| crystal | symmetry | system | theory | result | lab value |
|---|---|---|---|---|---|
| β-CoAl | - | +3% shear deformation between [001] and [110] | HSEsol | density of states within about 0.2 eV of the Fermi energy 0.194 states/eV per atom; mean Fermi speed 3.750 10⁵ m/s; elastic strain energy 5.470 meV/atom; shearing stress 5.387 GPa | - |
| TaHf2S2Se4 | P3m1 | - | vdW-DF3-opt1 | density of states within about 0.2 eV of the Fermi energy 0.325 states/eV per atom | - |
| Ca2ZnSi | Amm2 | - | DFT (PBEsol) | density of states within about 0.2 eV of the Fermi energy 0.506 states/eV per atom; mean Fermi speed 3.555 10⁵ m/s; Voigt–Reuss–Hill shear modulus 29.22 GPa; polycrystalline Young's modulus (Hill) 71.92 GPa; unscreened plasma energy averaged over polarisation directions 2.757 eV; bulk resistivity × MFP, directional mean 27.64 10⁻¹⁶ Ω m² | - |
| PtAl4 | I4/mmm | - | MS1 | density of states within about 0.2 eV of the Fermi energy 0.333 states/eV per atom | - |
| NdNi4Ag | F-43m | - | PBEsol+U | density of states within about 0.2 eV of the Fermi energy 1.091 states/eV per atom; electron spin polarization in an energy window around EF 1.98 %; maximum spin magnetic moment on a single atom 2.883 μ_B | - |
| Ba2Zn | I4/mcm | - | r2SCAN meta-GGA | density of states within about 0.2 eV of the Fermi energy 0.980 states/eV per atom; unscreened plasma energy averaged over polarisation directions 3.211 eV; bare in-plane plasma frequency ωp,ab 3.070 eV; bare c-axis plasma frequency ωp,c 3.476 eV; bulk resistivity × MFP, directional mean 21.16 10⁻¹⁶ Ω m²; basal-plane ρλ 22.51 10⁻¹⁶ Ω m² | - |
| A15 V3Ir | Pm-3n | (111) in-plane biaxial strain of +3.6% | DFT (PBEsol) | density of states within about 0.2 eV of the Fermi energy 0.723 states/eV per atom; elastic strain energy 41.58 meV/atom; ⟨σ∥⟩ (tension positive) 13.29 GPa | - |
| ZrAuGe2 | P4/nmm | - | DFT-LDA | density of states within about 0.2 eV of the Fermi energy 0.410 states/eV per atom | - |
| SnSiGe2 | P3m1 | - | HSE12s | density of states within about 0.2 eV of the Fermi energy 0.014 states/eV per atom | - |
| VPbO2 | R-3m | - | HISS | density of states within about 0.2 eV of the Fermi energy 0.080 states/eV per atom; electron spin polarization in an energy window around EF 3.15 %; maximum spin magnetic moment on a single atom 1.714 μ_B | - |
| InPdAu6 | I4/mmm | - | DFT (PBEsol) | density of states within about 0.2 eV of the Fermi energy 0.313 states/eV per atom; Voigt–Reuss–Hill shear modulus 33.60 GPa; polycrystalline Young's modulus (Hill) 94.36 GPa; stiffness matrix element C11 193.8 GPa; stiffness matrix element C12 159.9 GPa; stiffness matrix element C13 144.8 GPa | - |
| 1T-TiSe2 | P-3m1 | [11-20] axis strained uniaxially by +2.4% | N12-SX | density of states within about 0.2 eV of the Fermi energy 0.079 states/eV per atom | - |
| TaSi | Pnma | -1% uniaxial strain along [001] | r²SCAN+SOC | density of states within about 0.2 eV of the Fermi energy 0.475 states/eV per atom; elastic strain energy 1.730 meV/atom; axial stress under uniaxial loading (tensile positive) -3.715 GPa | - |
| Zn2SbTe | P-6m2 | - | DFT (PBEsol) | density of states within about 0.2 eV of the Fermi energy 0.350 states/eV per atom; unscreened plasma energy averaged over polarisation directions 6.067 eV; bare in-plane plasma frequency ωp,ab 6.851 eV; bare c-axis plasma frequency ωp,c 4.072 eV; bulk resistivity × MFP, directional mean 13.33 10⁻¹⁶ Ω m²; basal-plane ρλ 10.27 10⁻¹⁶ Ω m² | - |
| B20 MnSi | P213 | - | r2SCAN meta-GGA | density of states within about 0.2 eV of the Fermi energy 0.277 states/eV per atom; electron spin polarization in an energy window around EF -50.39 %; maximum spin magnetic moment on a single atom 2.251 μ_B | ordered moment 0.4 μB (B20, for Mn, approximate, low-temperature helical phase) |
| Cr7Ge | Pm-3 | - | HISS | density of states within about 0.2 eV of the Fermi energy 0.460 states/eV per atom | - |